First-principles data

LDA (VWN) gives Co2RhNi3Cd6 in Immm a calculated energy gap of 0.00 eV.